Formula  Case  Method  Remark  C_Q (e²qQ/h) of ⁶⁷Zn [MHz]  EFG asymmetry parameter η
amorphous InGaZnO4 (cooled at 3 K/ps)  Zn atom (bonded to 4 O; 2.88 Å from the defect) at an O vacancy holding one H (charge +1; as H on metal; the missing O was bonded to 2 In, 1 Ga and 1 Zn; nearest metals Ga at 1.6 Å, Zn at 2.0 Å, In at 2.2 Å, In at 2.6 Å and Zn at 3.3 Å)  r2SCAN meta-GGA  such values missed their lab check; a learned potential made the glass  16.8  0.52